At the r2SCAN+rVV10 level, the reaction Ga-O + HBr → Ga-Br + H-O of one molecule with one Ga-O bond in amorphous Ga2O3 (at one 1.84 Å bond picked as typical, with the attacked Ga bonded to 4 O, and the leaving O to 3 Ga at angles of 114° and 114° to the bond, before the molecule comes) (remark: a learned potential made the glass) shows a net Bader charge of the gallium atom under attack of 1.93 e and a net atomic charge of the leaving O from Bader analysis of -1.30 e. According to r2SCAN+rVV10, the reaction Ga-O + HBr → Ga-Br + H-O of one molecule with one Ga-O bond in amorphous InGaZnO4 (at one 2 Å bond picked for a low transition state, with the attacked Ga bonded to 5 O, and the leaving O to 2 Ga and 2 In at angles of 93°, 100° and 121° to the bond, before the molecule comes) (remark: a learned potential made the glass) has a net Bader charge of the gallium atom under attack of 1.94 e and a net atomic charge of the leaving O from Bader analysis of -1.31 e.